Simulation summary

Q: What does HSE06 give for elpasolite InNaCs$_{2}$Br$_{6}$?
A: The computed E$_{gap}$ is 3.1 eV.